{"formula": "AlN", "sg": "P63mc", "case": "ordered alloy with Y on 1 of 8 Al sites, wurtzite structure, neutral Al7YN8 cell of symmetry P3m1, in tension along [0001], other stresses relaxed", "xc": "RPBE", "true axial stress σt under 1% tensile strain [GPa]": 2.49, "true axial stress σt under 2.5% tensile strain [GPa]": 6.29, "true axial stress σt under 5% tensile strain [GPa]": 12.5, "true axial stress σt under 7.5% tensile strain [GPa]": 18.3, "true axial stress σt under 10% tensile strain [GPa]": 23.1, "true axial stress σt under 11.7% tensile strain [GPa]": 24.9}